DFT results

Calculations on WTiS2Se2 in P3m1 with PBE+D3(BJ) yield a mass density of 6.581 g/cm3, an avg. NN distance rNN of 2.466 Å, a unit cell dimension a of 3.288 Å, a lattice parameter c of 24.45 Å and a mean Ti-site bond distance (CN = 6) of 2.447 Å.
With PBEsol, we obtain for Nb in Im-3m (-1.5% biaxial strain in the (001) plane) a mass density of 8.954 g/cm3, an avg. NN distance rNN of 2.819 Å, a minimum first-shell coordination distance d_min of Nb of 2.819 Å, a d_max from Nb to its first coordination shell of 2.819 Å and a lattice strain Δd/d0 of the (001) planes of 1.567 %. In experiments on unstrained Nb (Im-3m), the density is 8.57 g/cm³ (at STP).
With r2SCAN, we obtain for ZrTaSi2 in Pmmm a mass density of 8.109 g/cm3, an avg. NN distance rNN of 2.659 Å, a unit cell dimension a of 3.734 Å, a cell length b of 3.785 Å, a lattice parameter c of 4.757 Å and a mean Ta-site bond distance (CN = 12) of 2.907 Å.
Calculations on BAlSbAs in Cm with PBEsol yield a mass density of 4.759 g/cm3, an avg. NN distance rNN of 2.249 Å, a unit cell dimension a of 12.73 Å, a cell length b of 7.663 Å, a lattice parameter c of 9.192 Å and a β (conventional cell) of 133.1 degrees.